Within r²SCAN, rock-salt HfN (Fm-3m) is found to have a work of adhesion to GaN(10−10) by r2SCAN of 1.99 J/m², an energy of the interface with GaN(10−10) by r2SCAN of 1.51 J/m² and a wetting ratio with GaN(10−10) by r2SCAN of 0.61.

a monoclinic Nb2Se (001)/rhombohedral Al2O3 (01-12) junction was studied in r2SCAN+rVV10, where its shortest distance across equals 2.26 Å and its interface dipole equals 0.0976 eV.

bilayer Nb2PdSe6 was studied in r2SCAN+rVV10 (remark: this method failed a lab check: work of separation), where its work of separation equals 0.352 J/m².

the ZnS–GaP heterointerface, coherently strained to (110)-oriented GaP was studied in HSE06 with spin–orbit coupling, where its hole barrier from the first layer into the second equals -1.07 eV, its calculated first layer's gap equals 3.25 eV and its calculated second layer's gap equals 2.22 eV. As measured, the interface of ZnS with GaP has a valence band offset of 0.83 eV (GaP's edge is the higher).

Fm-3m RbF(100) on Pm-3m BaSnO3(100), fit 3 was studied in r2SCAN+rVV10, where its work of separation equals 1.55 J/m², its shortest distance across equals 2.10 Å and its interface dipole equals -2.23 eV.

an orthorhombic WTe2 (001)/orthorhombic LaYO3 (001) junction was studied in r2SCAN+rVV10, where its shortest distance across equals 3.26 Å and its interface dipole equals 0.0225 eV.

Within r2SCAN+rVV10 with HSE06 band edges, Fm-3m BaF2(111) on P63/mmc WSe2(0001) is found to have a valence offset (film less substrate) of -3.86 eV and a conduction offset (film less substrate) of 3.56 eV.

a trigonal Ge2Sb2Te5 (0001)/monoclinic Bi2Ti4O11 (100) junction was studied in r2SCAN+rVV10, where its work of separation equals 0.177 J/m², its shortest distance across equals 3.11 Å and its interface dipole equals -0.208 eV.

cubic MgSe (100)/hexagonal ZnO (11-20) was studied in r2SCAN+rVV10 with HSE06 band edges, where its valence offset (film less substrate) equals 1.28 eV and its conduction offset (film less substrate) equals 1.29 eV.

N8Y5Zr3 (R-3m) was studied in r²SCAN, where its density equals 6.39 g/cm³, its energy above competing phases equals 4 meV/atom, its cohesive energy equals 6.72 eV/atom and its states at Fermi level equals 0.21 per eV per atom.

a bilayer with PtTeSe on top of MoO3 was studied in r2SCAN+rVV10 with HSE06 band edges (remark: unreliable, as it has next to no gap; this method failed a lab check: barrier for holes), where its hole barrier from the lower sheet into the upper equals -2.71 eV.

Within r2SCAN+rVV10, P42/nmc ZrO2(101) on Cmcm BaPdS2(110) is found to have a work of separation of 0.652 J/m², a shortest distance across of 2.57 Å and an interface dipole of 0.935 eV.

Within r2SCAN+rVV10 with HSE06 band edges, a bilayer with GeS on top of BiOI is found to have an electron barrier from the lower sheet into the upper of 1.67 eV.

hexagonal Ti3SiC2 (0001) deposited on orthorhombic MgB7 (001) was studied in r2SCAN+rVV10 with HSE06 band edges (remark: this method failed a lab check: a barrier's change between two metals on one substrate), where its electron barrier equals 0.786 eV and its hole barrier equals 1.37 eV.

Au3Ti on amorphous HfO2 was studied in r²SCAN (remark: a learned potential made the glass), where its work function of the parted electrode equals 4.07 eV and its unrelaxed work of separation equals 2.26 J/m².

Within r2SCAN+rVV10, a trigonal SrMg2As2 (0001)/orthorhombic CsPbBr3 (010) junction is found to have a work of separation of 0.779 J/m², a shortest distance across of 2.61 Å and an interface dipole of -0.960 eV.

Ta3Si on amorphous HfSiO4 was studied in r²SCAN (remark: a learned potential made the glass; this method failed a lab check: effective work function on HfO₂), where its effective work function equals 4.17 eV.

Within r2SCAN with HSE06 band edges, AlSb (110) covered by RhGe (remark: this method failed a lab check: a barrier's change between two contacts on one III–V crystal; this method failed a lab check: a barrier's change between two nitrides or other such compounds on Si or Ge) is found to have an electron barrier of 1.01 eV and a hole barrier of 0.564 eV.

P4/mmm MnIr(110) on I4/mmm VNi3(101) was studied in r2SCAN+rVV10, where its work of separation equals 5.25 J/m², its shortest distance across equals 2.24 Å and its contact potential equals 0.0889 eV.

cubic Bi2Ir2O7 (111) deposited on orthorhombic Cu2CdSiS4 (010) was studied in r2SCAN+rVV10 with HSE06 band edges (remark: this method failed a lab check: a barrier's change between two metals on one substrate), where its electron barrier equals 0.704 eV and its hole barrier equals 1.65 eV.

cubic ZnS (110)/cubic NaCl (100) was studied in r2SCAN+rVV10 with HSE06 band edges, where its valence offset (film less substrate) equals 1.60 eV and its conduction offset (film less substrate) equals -1.68 eV.

Within r2SCAN+rVV10, Immm Rb2PtS2(001) on P-31m CaSb2O6(10-12) is found to have a work of separation of 0.704 J/m², a shortest distance across of 2.69 Å and an interface dipole of -2.88 eV.

GaSb (110) covered by Dy was studied in r²SCAN, where its interface energy equals -2.65 J/m².

a cubic HfN (100)/tetragonal BaTiO3 (100) junction was studied in r2SCAN+rVV10 (remark: this method failed a lab check: work of separation), where its work of separation equals 2.22 J/m².